* NaCl-type rubidium bromide: DFT (r2SCAN) lattice constant a 6.928 Å; vs lab value: a = 6.889 Å (fcc, 298 K)
* K2Mg5Sn3 in I4/mmm, Au substituting for Mg (14-fold site), 10% Au: DFT-PBEsol lattice constant a 4.805 Å, lattice constant c 24.18 Å, mean distance from the doped site to its 14 nearest neighbours 3.173 Å, change in volume per atom -1.554 %
* rutile manganous fluoride in P4<sub>2</sub>/mnm, sulfur atom occupying a fluorine lattice site, 1 out of 16: DFT-PBEsol lattice constant a 4.871 Å, lattice constant c 3.295 Å, mean distance from the doped site to its 3 nearest neighbours 2.250 Å, change in volume per atom 1.346 %
* hcp In in P63/mmc, V substituting for In, 1 in 36: DFT-PBE lattice constant a 3.360 Å, lattice constant c 5.542 Å, mean distance from the doped site to its 12 nearest neighbours 3.261 Å, change in volume per atom -1.937 %
* BaLaGaO<sub>4</sub> in P2<sub>1</sub>2<sub>1</sub>2<sub>1</sub>, aluminum atom occupying a gallium lattice site, 1 out of 4: DFT-PBE lattice constant a 5.945 Å, lattice constant b 7.344 Å, lattice constant c 10.05 Å, mean distance from the doped site to its 4 nearest neighbours 1.792 Å, change in volume per atom -0.771 %
* PtS<sub>2</sub> (platinum disulphide) in P-3m1, phosphorus atom occupying a sulfur lattice site, -0.8% (0001) epitaxial strain, dopant fraction 1/18: PBE+D3(BJ) lattice constant a 3.555 Å, lattice constant c 4.664 Å, mean distance from the doped site to its 3 nearest neighbours 2.391 Å, change in volume per atom -3.411 %
* CdGeN<sub>2</sub> (cadmium germanium nitride) in P3m1: DFT-PBEsol lattice constant a 3.279 Å, lattice constant c 5.776 Å, density 6.577 g/cm³, mean distance to the nearest neighbour 1.924 Å, shortest distance between two atoms 1.755 Å
* TiWTaC<sub>3</sub> in Pm: DFT-PBE lattice constant a 4.400 Å, lattice constant b 4.393 Å, lattice constant c 6.940 Å
* Mg<sub>2</sub>PtO<sub>4</sub> in Imma, antimony atom occupying a magnesium lattice site (4-fold site), 1 out of 8: DFT (LDA) lattice constant a 6.008 Å, lattice constant b 6.167 Å, lattice constant c 8.482 Å, mean distance from the doped site to its 4 nearest neighbours 2.101 Å, change in volume per atom 4.288 %
* Cd<sub>2</sub>HgS<sub>2</sub>Te in P3m1, chlorine atom occupying a sulfur lattice site (next to 3 Cd and 1 Hg), 1 out of 8: DFT (r2SCAN) lattice constant a 4.362 Å, lattice constant c 10.78 Å, mean distance from the doped site to its 4 nearest neighbours 2.961 Å, change in volume per atom 3.270 %
* ordered W<sub>0.5</sub>Mo<sub>0.5</sub>O<sub>3</sub> in P4/nmm, niobium atom occupying a molybdenum lattice site, 1 out of 4: DFT (r2SCAN) lattice constant a 5.323 Å, lattice constant c 8.041 Å, mean distance from the doped site to its 5 nearest neighbours 1.923 Å, change in volume per atom 1.100 %
* delta-WN in P-6m2, Sb substituting for W, 25% Sb: DFT-PBE lattice constant a 2.981 Å, lattice constant c 3.007 Å, mean distance from the doped site to its 6 nearest neighbours 2.392 Å, change in volume per atom 11.27 %
* diamond-cubic germanium in Fd-3m, nitrogen on a lattice site, doped with 6.25% nitrogen: DFT-PBE lattice constant a 5.647 Å, mean distance from the doped site to its 4 nearest neighbours 2.207 Å, change in volume per atom -6.059 %
* In<sub>3</sub>Ga<sub>3</sub>PAs<sub>5</sub> in R3: DFT-PBEsol lattice constant a 7.120 Å, lattice constant c 20.43 Å
* Zr2CSe in R-3m, Pb substituting for Zr, 1 in 14: DFT-PBEsol lattice constant a 3.468 Å, lattice constant c 19.00 Å, mean distance from the doped site to its 3 nearest neighbours 2.496 Å, change in volume per atom 2.330 %
* Ga<sub>4</sub>Al<sub>3</sub>As<sub>7</sub> in Cm, bismuth atom occupying an arsenic lattice site (site 3 of 7), 1 out of 21: DFT (r2SCAN) lattice constant a 6.984 Å, lattice constant b 4.032 Å, lattice constant c 23.15 Å, mean distance from the doped site to its 4 nearest neighbours 2.650 Å, change in volume per atom 1.626 %
* BiSbSeTe<sub>2</sub> in P2/m: PBE+D3(BJ) lattice constant a 7.354 Å, lattice constant b 4.237 Å, lattice constant c 10.12 Å, density 7.226 g/cm³, mean distance to the nearest neighbour 3.001 Å, β of the conventional cell 104.1 °
* CsScMo<sub>2</sub>O<sub>8</sub> (cesium scandium double molybdate) in P-3m1: DFT-PBE lattice constant a 5.881 Å, lattice constant c 8.398 Å, density 3.286 g/cm³, mean distance to the nearest neighbour 1.932 Å, mean distance from Mo to its 4 nearest neighbours 1.776 Å
* 8H-carborundum, phosphorus atom occupying a carbon lattice site (site 2 of 4), doped with 12.5% phosphorus: DFT (r2SCAN) lattice constant a 3.117 Å, lattice constant c 21.05 Å, mean distance from the doped site to its 4 nearest neighbours 2.204 Å, change in volume per atom 7.102 %
* L12 Pt<sub>3</sub>Zn: DFT-PBEsol lattice constant a 3.875 Å; vs lab value: a = 3.893 Å (L1_2, below about 800 C)
* face-centered cubic elemental rhodium: DFT-PBEsol lattice constant a 3.780 Å; vs lab value: a = 3.805 Å (fcc)
* 2H β-gallium monoselenide: r2SCAN+D3(BJ) lattice constant a 3.753 Å, lattice constant c 16.06 Å, density 5.040 g/cm³, mean distance to the nearest neighbour 2.443 Å, mean spacing of the layers 8.030 Å; vs lab value: a = 3.755 Å (β (GaS type), β assignment uncertain), density = 5.03 g/cm³ (hexagonal)
* Sc2Y3AlN6 in P2/m, O substituting for N (next to 2 Sc and 4 Y), 1 in 12: DFT-PBE lattice constant a 5.734 Å, lattice constant b 3.278 Å, lattice constant c 8.055 Å, mean distance from the doped site to its 6 nearest neighbours 2.393 Å, change in volume per atom -0.584 %
* In<sub>2</sub>Ga<sub>3</sub>PAs<sub>4</sub> in I-4m2, selenium atom occupying an arsenic lattice site (next to 2 Ga and 2 In), doped with 25% selenium: DFT-PBEsol lattice constant a 4.155 Å, lattice constant c 29.19 Å, mean distance from the doped site to its 4 nearest neighbours 2.634 Å, change in volume per atom 3.736 %